Compound & Case & Functional & Result \\
\hline
gas-phase abstraction Cu(hfac)(cod) + OH → Cu(cyclo[CH2CH2CHCHCH2CHCHCH])(hfac) + H2O & cod: 1,5-cyclooctadiene, hfac: hexafluoroacetylacetonate & ωB97M-V//ωB97X-D3(BJ) & Eckart κ(T) for the highest transition state at T = 100 °C 1; Eckart κ(T) for the highest transition state at T = 200 °C 1; Eckart κ(T) for the highest transition state at T = 300 °C 1; Eckart κ(T) for the highest transition state at T = 400 °C 1 \\
gas-phase oxidative addition of SiHCl3 to Pt(CH3)2 to form PtH(SiCl3)(CH3)2 & - & ωB97M-V//ωB97X-D3(BJ) & Eckart κ(T) for the highest transition state at T = 100 °C 1; Eckart κ(T) for the highest transition state at T = 200 °C 1; Eckart κ(T) for the highest transition state at T = 300 °C 1; Eckart κ(T) for the highest transition state at T = 400 °C 1 \\
gas-phase reaction CoCp2 + SiCl(OSiH3)3 → CoCpCl + Si(OSiH3)3(cyclo[CHCHCHCHCH]) & second reactant: a molecular model of a chloride; surface modeled: silica & ωB97M-V//ωB97X-D3(BJ) & Eckart tunneling factor at the highest transition state at 100 °C, quartet path 1; Eckart tunneling factor at the highest transition state at 200 °C, quartet path 1; Eckart tunneling factor at the highest transition state at 300 °C, quartet path 1; Eckart tunneling factor at the highest transition state at 400 °C, quartet path 1 \\
formation of Ga(C2H4)(C2H5)2 and CH4 from Ga(C2H5)3 and CH3 via gas-phase abstraction & - & ωB97M-V//ωB97X-D3(BJ) & Eckart κ(T) for the highest transition state at T = 100 °C 10; Eckart κ(T) for the highest transition state at T = 200 °C 3.8; Eckart κ(T) for the highest transition state at T = 300 °C 2.4; Eckart κ(T) for the highest transition state at T = 400 °C 1.9 \\
gas-phase formation of BH2Cl and HCl from BHCl2 and H2 by protonolysis & - & ωB97M-V//ωB97X-D3(BJ) & Eckart κ(T) for the highest transition state at T = 100 °C 1.9; Eckart κ(T) for the highest transition state at T = 200 °C 1.5; Eckart κ(T) for the highest transition state at T = 300 °C 1.3; Eckart κ(T) for the highest transition state at T = 400 °C 1.2 \\
the gas-phase protolysis RuF5 + HCl → RuClF4 + HF & - & ωB97M-V//ωB97X-D3(BJ) & Eckart κ(T) for the highest transition state at T = 100 °C 1; Eckart κ(T) for the highest transition state at T = 200 °C 1; Eckart κ(T) for the highest transition state at T = 300 °C 1; Eckart κ(T) for the highest transition state at T = 400 °C 1 \\
gas-phase ligand exchange W((CH3)3CN)2(N(CH3)2)2 + AlH3 → WH((CH3)3CN)2(N(CH3)2) + AlH2(N(CH3)2) & - & ωB97M-V//ωB97X-D3(BJ) (ωB97X-V for some structures) & Eckart κ(T) for the highest transition state at T = 100 °C 1; Eckart κ(T) for the highest transition state at T = 200 °C 1; Eckart κ(T) for the highest transition state at T = 300 °C 1; Eckart κ(T) for the highest transition state at T = 400 °C 1 \\
formation of SiHCl2 and GeH3Cl from SiHCl3 and GeH3 via gas-phase abstraction & - & ωB97M-V//ωB97X-D3(BJ) & Eckart κ(T) for the highest transition state at T = 100 °C 1.1; Eckart κ(T) for the highest transition state at T = 200 °C 1.1; Eckart κ(T) for the highest transition state at T = 300 °C 1; Eckart κ(T) for the highest transition state at T = 400 °C 1 \\